First-principles data

bare Ta(110), surface Ta atom (bonded to 10 Ta, and to 2 F of the adsorbate; level with the adsorbate-free surface's top heavy atom) beside reacted WF6 (split into F4W (on Ta) and 2 × F (on Ta)), coverage 0.81 per nm² / RPBE ΔSCF on r²SCAN+rVV10 geometries (remark: its lab check passed, but had no case like this; other products may be lower) / Ta 4f7/2 BE (vs. EF, one-point calibration to experiment): 22.39 eV / Ta 4f7/2 BE shift from the substrate signal: 0.83 eV
antipolar orthorhombic (Pbca) ZrO2 with Ce on 12.5% of the cation sites, clamped to the polar phase's (111) plane at 0% biaxial strain, in its own lowest orientation, one quasi-random Zr28Ce4O64 cell / r²SCAN+rVV10 / volume per cation site: 34.74 Å3 / half the trace of the in-plane stress tensor (tensile positive): 1.2 GPa
In-Ga-Zn oxide (amorphous, 5:1:3 metal atomic ratio), O atom (bonded to 1 Ga and 3 Zn at 1.87 to 2.11 Å), defect-free, quenched sample 5 / r²SCAN (remark: such values missed their lab check; a learned potential made the glass; the sign means little, as η is near 1) / ¹⁷O QCC (C_Q): -2.82 MHz / quadrupolar asymmetry: 0.93
O vacancy with extra NH, near the a-HfO₂/a-In₂O₃ interface, 1.0 Å into the amorphous HfO2 from interface 1 / HSE (remark: one site in one model; the passivant doesn't stay bonded at the defect; the defect moves or rebonds away from this site; a nearby site is lower; a lower state of another sort isn't counted; includes a wider rearrangement of the stack; its depth differs with its charge; this method missed its lab check) / ε(+6/+5) − E_VBM, a-In₂O₃: 1.10 eV / ε(+5/0) − E_VBM, a-In₂O₃: 1.70 eV
amorphous In-Zn-O with In:Zn = 1:5, Zn atom (bonded to 4 O; 3.10 Å from the defect) at interstitial H (charge -1; as H on metal; nearest metals Zn at 1.7 Å, Zn at 1.7 Å, Zn at 2.9 Å, Zn at 3.1 Å and Zn at 3.2 Å) / r²SCAN (remark: such values missed their lab check; a learned potential made the glass; usually not the lowest form at this charge) / ⁶⁷Zn quadrupolar coupling constant C_Q: 22.1 MHz / quadrupolar asymmetry: 0.46
the aqueous cleavage of the Ge-O bond of Ge(OH)3-OSiH3 (a cluster model of SiGe's oxide) by water, 6 further explicit waters, in pure water, associative path / LC-ωPBE-D3(BJ)/SMD//B3LYP-D4 (remark: this method missed its lab check; in ωB97M-V/SMD it lies below a neighboring minimum, so is no barrier from that side) / Gibbs energy of activation Δ‡G for TS1 measured from the isolated reactants (formation of the Ge-O bond, 25 °C): 30.2 kJ mol⁻¹ / ΔG of TS2 vs. separated reactants (H transfer, 25 °C): 31.8 kJ mol⁻¹
a 2-atom Re cluster on bare Ge(100), with buckled dimers (p(2×2)), lowest form found, including any reaction with the surface / HSE06+D3(BJ)//r²SCAN+rVV10 (remark: the same calculation in r2SCAN+rVV10 missed its lab check; an atom lies within the surface; the lowest form lies wholly beneath the top layer; it reacts with the surface, and a lower structure may well be missing) / cluster binding energy per atom vs. separated adatoms on the surface (positive = bound): 0.01 eV / Eb/n relative to isolated gas-phase atoms (positive = bound): 5.73 eV
NiSi [Pnma], free-standing (100) slab, 1.28 nm thick,, 20 atomic layers, both faces Si-terminated and cut 0.87 Å above the next Ni layer, with 5.4 H atoms/nm² adsorbed in an ordered layer on the top face / PBEsol on rescaled r²SCAN geometries / electronic density of states D(EF) per atom of the conducting material: 0.284 states/(eV atom)
In-Ga-Zn oxide (amorphous, 2:3:1 metal atomic ratio), O atom (bonded to 1 In, 2 Ga and 1 Zn; 3.50 Å from the defect) at interstitial H (charge +1; as a hydroxyl; nearest metals Ga at 2.5 Å, In at 2.7 Å, In at 2.9 Å, Zn at 3.1 Å and Ga at 3.1 Å) / r²SCAN (remark: such values missed their lab check; a learned potential made the glass) / ¹⁷O QCC (C_Q): -3.18 MHz / quadrupolar asymmetry: 0.19
gaseous GeMe2I, name: iododimethylgermanium / binary-encounter-Bethe (BEB) theory on Hartree-Fock orbitals with an ωB97M-V threshold (remark: this method missed its lab check) / maximum total electron-impact ionization cross section: 14.8 Å²
amorphous InGaZnO₄ quenched at 3 K/ps, In atom (bonded to 6 O at 2.06 to 2.39 Å), defect-free, quenched sample 6 / HSE06 on r²SCAN geometries (remark: such values missed their lab check, which had only other elements; a learned potential made the glass) / QCC C_Q for In-115: 249 MHz
fluorinated (110)-oriented rutile SnO₂ with a surface fluorine concentration of 9.3 atoms nm⁻², reaction Sn(C2H5)3* + F* → Sn vacancy + SnF(C2H5)3(g) at a top Sn atom (originally bonded to 5 O and 1 F), 1.29 nm² cell / rev-vdW-DF2//r²SCAN+rVV10 (remark: not checked against measurements; a state may be metastable; sensitive to the slab's thickness) / desorption energy (E_des) of the etch product: 2.05 eV
wurtzite GaN, defect pair of substitutional oxygen on the nitrogen site and a vacancy on the gallium sublattice, net spin 1 μB at charge -1 and 0 μB at charge -2 / HSE / configuration-coordinate difference ΔQ between the q = -1 and q = -2 equilibrium geometries: 1.70 amu^½ Å / ΔR_max between charge states -1 and -2: 0.10 Å
Si(100)-(2×1), with one Cl on each dimer atom, etch step Cl(g) → Cl (on its neighbour Si), with none of the surface's bonds parted (the first reaction of Cl• near the C-Si back bond of (*Si)2(*SiCl)CCl; C in place of the reacting Si atom), 1.18 nm² cell / r²SCAN+rVV10 (remark: this method missed its lab check on barriers; a structure isn't fully relaxed; another bond may react more easily; its electronic state is in doubt; semilocal DFT tends to lower or remove radicals' barriers; the etchant has already bound at the start; the saddle covers only part of the step; the saddle may be that of another motion) / activation barrier in the reverse direction: 0.23 eV
amorphous In-Ga-Zn oxide (In:Ga:Zn = 1:2:1), O atom (bonded to 1 Ga and 3 Zn at 1.91 to 2.08 Å), defect-free, quenched sample 5 / HSE06 on r²SCAN geometries (remark: such values missed their lab check; a learned potential made the glass) / ¹⁷O QCC (C_Q): 1.40 MHz
rutile TiO₂ (110) with no adsorbates, reaction H2 → H* + H* (dissociative adsorption), 1.15 nm² cell / HSE06-D3(BJ)//r²SCAN+rVV10 (remark: not checked against measurements; a product with both H on O may be much lower; sensitive to the slab's thickness) / reaction energy from separated reactants to product: 0.11 eV
WC [P6̄m2], Re impurity, rich limits set by the pure elements or spontaneous vacancies, ignoring other compounds / RPBE on r²SCAN geometries (remark: not checked against measurements) / equilibrium activation energy for diffusion by the interstitial mechanism, relative to its most stable site (W-rich limit): 12.78 eV / equilibrium activation energy for diffusion by the interstitial mechanism, relative to its most stable site (C-rich limit): 13.19 eV
intermediate of the gas-phase ligand exchange Mo(N(CH3)2)4 + SiH2I2 → Mo(N(CH3)2)3I + SiH2IN(CH3)2, singlet, with both the old and the new bonds / ωB97X-D3(BJ) (ωB97X-V for some structures) / entropy relative to the separated reactants at 298 K and 1 bar: -202.7 J/(mol K)
amorphous Si4O5N2, reaction Si-O + H2 → Si-H + H-O of one molecule with one Si-O bond, at one 1.69 Å bond picked for a low transition state, with the attacked Si bonded to 3 N and 1 O, and the leaving O to 2 Si at an angle of 94° to the bond / rev-vdW-DF2 on r²SCAN+rVV10 geometries (remark: the same calculation in r2SCAN+rVV10 missed its lab check on reaction energies; a learned potential made the glass) / reaction energy ΔE referenced to the isolated molecule and the bare glass, negative if favorable: -0.04 eV
4H-SiC [P63mc], Al on Si's site next to B on C's site, 4H polytype, charge 0, on the C site with 4 Si at 1.89 Å and the Si site with 4 C at 1.89 to 1.90 Å / r²SCAN (remark: such values missed their lab check) / C 1s BE(defective) − BE(pristine), initial state only, 2-atom mean for the lower-valued of 2 kinds of site at 2.5 Å from the defect centre: -0.34 eV / initial-state C 1s core-level binding energy shift relative to the pristine crystal for an atom 2.5 Å from the defect center (higher value of 2 inequivalent site types at that distance): -0.24 eV / initial-state C 1s ΔBE referenced to the defect-free host (1 atom, distance to defect center 3.8 Å, algebraic minimum over 2 nonequivalent sites at that distance): 0.24 eV / initial-state C 1s core-level binding energy shift relative to the pristine crystal for an atom 3.8 Å from the defect center (higher value of 2 inequivalent site types at that distance): 0.36 eV / C 1s binding energy shift relative to defect-free bulk in the initial-state approximation (single atom 3.9 Å from the defect centre): 0.20 eV
reaction Ir(EtCp)(chd)* → Ir(EtCp)* + chd* on Ir(111) precovered with 5.0 O per nm², 1.61 nm² cell, chd: 1,3-cyclohexadiene / optB88-vdW//rev-vdW-DF2 (remark: the same calculation in rev-vdW-DF2 missed its lab check on clean surfaces' barriers; the path may rise further; any barrier to entering the layer is left out; only an estimate, as no saddle converged) / apparent activation barrier, referenced to the gas-phase reactant: -1.38 eV
Co₂Si [Pnma], randomly located oxygen interstitial defects (O_i), 6.2 per 100 lattice sites, begun with parallel moments / GGA-PBEsol / shortest O–O distance: 3.59 Å / d_min(O–Si): 1.77 Å / d_min(O–Co): 1.95 Å / shortest Si–Si distance: 2.76 Å / d_min(Si–Co): 2.16 Å / shortest Co–Co distance: 2.33 Å
zinc-blende GaAs [F-43m], interstitial C, in its lowest form at each charge / HSE (remark: the spin is unsure) / relaxation volume ΔV_rel of the 0 charge state: 14.2 Å3 / minimum dE_f/dε over defect orientations for biaxial tensile strain in the (001) plane, charge state 0: -129 meV/% / maximum dE_f/dε over defect orientations for biaxial tensile strain in the (001) plane, charge state 0: 37 meV/% / lowest slope of formation energy vs. tensile strain among defect orientations, uniaxial stress along [110], charge 0: -63 meV/% / strain derivative of the defect formation energy for uniaxial stress along [110] (tensile strain positive), charge state 0, maximum over defect orientations: 58 meV/%
zinc-blende CdS, substitutional iridium on the cadmium site / r²SCAN (remark: this charge state isn't settled) / iridium Bader net charge at a total defect charge of +1: 0.57 e